compound  space group  case  functional  remark  γ_surf [J m-2]
(100)-oriented ordered YAs0.2Sb0.8 surface  I4/mmm  8.6 Å thick film  DFT-HSE06  doubtful: it includes the strain energy of another functional's geometry  1.1
(110)-oriented PtTa5W4 surface  P4/mmm  9.1 Å thick film  DFT-r2SCAN  -  2.8
(110)-oriented InNiY2 surface  P4/mmm  7.2 Å thick film  DFT-PBEsol  -  1.1
ZrTaAg  P4/nmm  (100) surface, 5.1 Å film  EAM (force field)  -  1.7
(11-20)-oriented C2InSbV4 surface  P-6m2  7.7 Å thick film  DFT-HSE06  doubtful: it includes the strain energy of another functional's geometry  1.9
(11-20)-oriented CoNi3 surface  P-6m2  3.7 Å thick film  DFT-HSE06  doubtful: it includes the strain energy of another functional's geometry  1.6
TbB12  Fm-3m  (001) surface, 7.4 Å film  HISS  doubtful: it includes the strain energy of another functional's geometry  3.4
(11-20)-oriented HfLa2MgO6 surface  R-3  5.7 Å thick film  vdW-DF-C09  doubtful: it includes the strain energy of another functional's geometry  1.4
MgPbS2  R-3m  (11-20) surface, 3.9 Å film  DFT-PBEsol  -  0.3
(010)-oriented BiGaSe3 surface  P2_1/m  11.7 Å thick film  r2SCAN+SOC  doubtful: it includes the strain energy of another functional's geometry  0.2
(110)-oriented Ag3CuLa4 surface  P4/mmm  13.1 Å thick film  vdW-DF-C09  doubtful: it includes the strain energy of another functional's geometry  1.1
(101)-oriented sodium alanate surface  I4_1/a  4.5 Å thick film  HISS  doubtful: it includes the strain energy of another functional's geometry  0.2
(110)-oriented AsPtSr surface  I4_1md  13.6 Å thick film  TM  doubtful: it includes the strain energy of another functional's geometry  1.0
(001)-oriented C3Ta2V2 surface  C2/m  14.9 Å thick film  PET-OMAD-S (machine-learned potential)  -  2.3
LaIrAl2  R3m  (11-20) surface, 10.9 Å film  DFT (LDA)  doubtful: it includes the strain energy of another functional's geometry  1.4
(101)-oriented AlGaS4Sr surface  P4/nbm  9.2 Å thick film  rev-vdW-DF2  doubtful: the cell isn't fully relaxed  0.8
(100)-oriented Nb2Pd surface  Fmmm  9.0 Å thick film  DFT-PBEsol  -  2.6
MgSc2Hf  P4/mmm  (110) surface, 4.5 Å film  r2SCAN+SOC  doubtful: it includes the strain energy of another functional's geometry  1.2
(100)-oriented AcBLi2S4 surface  I-42m  9.5 Å thick film  MS0  doubtful: it includes the strain energy of another functional's geometry  0.7
Ti2InN  P63/mmc  (10-10) surface, 10.6 Å film  r2SCAN+SOC  doubtful: it includes the strain energy of another functional's geometry  2.3
Pt8Sb  I4/mmm  (110) surface, 11.9 Å film  SevenNet-0 (machine-learned potential)  -  1.5
(100)-oriented Ba2LaRh surface  P4/nmm  6.1 Å thick film  DFT-HSE06  doubtful: it includes the strain energy of another functional's geometry  0.5
(010)-oriented Mn2S4Ti surface  C2/m  4.9 Å thick film  SevenNet-l3i5 (machine-learned potential)  -  0.4
(001)-oriented InRh4Se8 surface  F-43m  15.8 Å thick film  DFT-HSE06  doubtful: it includes the strain energy of another functional's geometry  0.3
BaS3  Aea2  (100) surface, 10.3 Å film  PBEsol+D3  -  0.5
(110)-oriented Cu2LiSi surface  Fm-3m  6.0 Å thick film  DFT-r2SCAN  -  1.2
(010)-oriented Ca6FO5 surface  C2/m  5.1 Å thick film  AM05  doubtful: it includes the strain energy of another functional's geometry  1.7
(010)-oriented BaCs2I4 surface  C2/m  10.2 Å thick film  DFT-PBEsol  -  0.2
(001)-oriented BaS3Te surface  Pnma  22.0 Å thick film  SG4  doubtful: it includes the strain energy of another functional's geometry  0.2
Mg3RhCu2  P-3m1  (10-10) surface, 11.4 Å film  DFT-r2SCAN  -  1.3
Rh2Sn  Pnma  (001) surface, 16.0 Å film  DFT-r2SCAN  -  1.7
(010)-oriented CuSr2 surface  Pnma  6.4 Å thick film  r2SCAN+SOC  doubtful: it includes the strain energy of another functional's geometry  0.6